First-principles data

compound	symmetry	system	method	remark	result
ordered Hf₀.₅Zr₀.₅N	Pmmn	-	r2SCAN	-	density of states within about 0.2 eV of the Fermi level 0.296 states/eV per atom
Fe3Sn	Pm-3m	-	r2SCAN	-	calculated band gap 0.00 eV
1T-SiTe2	P-3m1	I substituting for Te, 1 in 36	r2SCAN+D3(BJ)-ATM	doubtful: it includes the strain energy of another functional's geometry	substitution energy -0.67 eV
CrLiCs₂Br₆(11-20) slab	P-3m1	11.2 Å film	PBEsol	-	calculated band gap 1.10 eV
PdSeS	P2₁3	-	MACE-MPA-0 (machine-learned potential)	-	shear modulus (Hill average) 22.36 GPa; Young's modulus (Hill average) 60.49 GPa; highest zone-centre vibration of the computed cell 280.4 cm⁻¹; Poisson's ratio (Hill average) 0.353; longitudinal speed of sound in a polycrystal 3.941 km/s; transverse speed of sound in a polycrystal 1.879 km/s
Al₆PAs₃Sb₂	P3m1	neutral point defect Vac(Al) (site 5 of 6), 48-atom cell	HSE06	doubtful: the moment doesn't fit the electron count, so bands are partly filled on this k-mesh	calculated widest gap near the Fermi level 0.381 eV; calculated gap between filled and empty levels 0.000 eV; net spin moment of the cell 1.5 μB; largest spin moment on one atom 0.164 μB
B₅N₄P	I-4	-	r2SCAN	-	lattice constant a 6.046 Å; lattice constant c 3.822 Å
ordered Ga₀.₅Al₂.₅N₂P	Cm	neutral point defect Al(P) (site 2 of 2), 24-atom cell, from the pure elements	r2SCAN	-	formation energy 4.37 eV
FeCo	-	(110) film, about 8 Å thick, with Pt for the outermost Fe	LDA	-	work function 5.56 eV
Pd₃Co₃Fe₂(11-20) slab	P3m1	5.3 Å film	EAM (force field)	-	surface energy 1.85 J/m²
Ag₄Au₄Pd(100) slab	I4/mmm	8.6 Å film	PBEsol	doubtful	density of states within about 0.2 eV of the Fermi level 0.363 states/eV per atom
PdRh₂Si₂	P4/mbm	-	HISS	-	density of states within about 0.2 eV of the Fermi level 0.278 states/eV per atom
InAl3O6	Cm	-	PBEsol	-	mean electron effective mass 0.32 electron masses
Al₃B₂P₅	R3m	point defect Cd(Al) (site 2 of 3), 1 in 9	HSE06	-	calculated widest gap near the Fermi level 0.905 eV; calculated gap between filled and empty levels 0.000 eV
palladium(II) selenite	C2/m	sheet, 1 layer	HISS	-	calculated smallest direct gap 2.987 eV; hole mass (harmonic mean over directions) 1.138 m_e
In₃NP₂	Cm	point defect As(N) (site 2 of 2), 1 in 6	SCAN+rVV10	-	calculated gap between filled and empty levels 0.000 eV
Zn₃AuIr₂	C2/m	-	optPBE-vdW	-	density of states within about 0.4 eV of the Fermi level 0.236 states/eV per atom
Ruddlesden-Popper Ba2ZrO4	I4/mmm	Pt substituting for Zr, 1 in 5	r2SCAN	-	substitution energy 8.77 eV
AlZn₂AgLa₄(10-10) slab	R-3m	4.6 Å film	mBEEF	-	density of states within about 0.2 eV of the Fermi level 1.170 states/eV per atom
Sc₂Te	I4/mmm	point defect W(Sc) (5-fold site), 1 in 20	r2SCAN+SOC	-	density of states within about 0.4 eV of the Fermi level 0.873 states/eV per atom
Bi₃Ba(111) slab	Pm-3m	5.8 Å film	HISS	doubtful	density of states within about 0.2 eV of the Fermi level 0.319 states/eV per atom
SnLi₄O₄	Cmcm	-	rigid-ion Morse (force field)	-	bulk modulus 96 GPa
ordered In₀.₇₅Al₀.₂₅P₀.₂₅As₀.₇₅	Pm	point defect Pb(Al), 1 in 4	vdW-DF-cx	doubtful: it includes the strain energy of another functional's geometry	substitution energy 1.57 eV
SnPtRuSc	I-4m2	-	PET-OMat-S (machine-learned potential)	without LO-TO splitting	highest zone-center phonon frequency 254 cm⁻¹